compound, system, method, remark, result
dimethylamine adsorbed on an adsorbate-free Au(111) surface, "non-dissociative adsorption, θ = 0.86 nm⁻²", vdW-DF2, the same calculation in r2SCAN+rVV10 missed its lab check; the real surface's reconstruction is left out, "energy of adsorption, negative when adsorption is favorable -0.73 eV"
clean (0001) surface of ruthenium, "band of the umbrella of CH3 bonded to three Ru (3 modes per cell) at the reacting site after the step AlMe2* → AlMe* + Me* (earlier: AlMe3 monomer dissociates at its bond to Me), computational cell 1.0 nm² in area", r2SCAN+rVV10, "not checked against measurements; one Me had left the Al atom beforehand, which the equation doesn't show; the product may have lower forms", surface-normal component of the infrared intensity per cell 36 km/mol
amorphous InGaZnO4, "O atom (bonded to 1 Ga and 3 Zn; 3.66 Å from the defect) at an O vacancy with one H 4.2 Å away (charge -1; as H on metal; the missing O was bonded to 2 In, 1 Ga and 1 Zn; the metals nearest to the vacant site are In at 1.6 Å, In at 2.0 Å, Zn at 2.2 Å, Ga at 3.3 Å and Ga at 3.4 Å)", LAK on r2SCAN geometries, "such values missed their lab check; a learned potential made the glass; metals trap two of the electrons, and in HSE06 such forms are almost never as stable as charge +1", ¹⁷O C_Q -3.48 MHz
"Si(111), with one OH on each top Si atom", "ordered monolayer of the aminosilane C10H17NSi (O-H* + R-SiMe2(NMe2) → O-SiMe2R* + HNMe2, R = phenyl), molecular coverage 2.23 nm⁻², 2 per periodic cell", optB88-vdW on rev-vdW-DF2 geometries, not checked against measurements, "per-molecule reaction energy ΔE_r (from the uncoated surface and gaseous reactant, ΔE_r < 0 favorable) -1.23 eV"
gas-phase ligand-exchange reaction HfH2I2 + SiH4 → HfH3I + SiH3I, -, ωB97X-D3(BJ), -, "r(Hf–H) for the bond formed in the first product 1.84 angstrom; Mayer bond order of the new Hf-H bond in the first product 0.97; net atomic charge of Hf in the first product by Hirshfeld partitioning 0.66 e; Si-I distance (new bond, second product) 2.42 angstrom; Si–I Mayer bond order in the second product (new bond) 1.14; q_Hirshfeld(Si) in product 2 0.28 e"
HfO2/Si(001) interface, Si atom (bonded to 1 F at 1.61 Å and 3 Si at 2.34 to 2.40 Å; bonded to the added F; 0.7 Å into the Si from the interface) at a Si dangling bond (backed by three Si) with added F (charge 0; 0.1 Å into the amorphous HfO2 from the interface) in a stack, PBEsol ΔSCF on HSE06 geometries, atoms' shifts narrowly missed their lab check; one small model of the interface; the frozen core made Si's shifts 12% too large in test molecules, "Si 2p core-level shift relative to the same atom in the defect-free structure 1.00 eV; Si 2p initial-state shift referenced to the same atom without the defect 0.89 eV; Si 2p ΔBE, final-state part (with defect minus without, same atom) 0.11 eV"
α-quartz silica, "complex formed by a substitutional Zr impurity at the Si site and a K interstitial defect, charge 0, spin 1/2, about C1 symmetry, nucleus: O with 1 Si at 1.58 Å, 1 Zr at 2.03 Å and 1 K at 2.65 Å, 2.03 Å from the atom with the most spin", r2SCAN on HSE06 geometries, this charge is never the stable one, e²qQ/h for ¹⁷O -2.68 MHz; Voronoi atomic spin population ρ 0.054 electrons
interstitial hydrogen near the interface between HfSiO4 and Si(001), "0.1 Å into the Si from interface 2, the lower (001) face of Si against HfSiO4, bonded to 1 O at charge +1, bonded to 1 Si at charge -1", HISS, one site in one model; a metastable level in HSE06; its rebonding leaves an atom further out short of a bond; the same calculation in HSE06 missed its lab check, "ε(+1/0) − E_VBM, Si 1.17 eV; ε(0/-1) − E_VBM, Si 0.82 eV"